Computed values

| crystal | case | method | effective CN of N | mean N bond length [angstrom] |
|---|---|---|---|---|
| layered hexagonal Al0.67Sc0.33N alloyed with Gd (16.7% of the cation sublattice), flat layers imposed | unstressed, disorder represented by a single Al24Sc16Gd8N48 quasirandom cell | r²SCAN+rVV10 | 4.1 | 2.057 |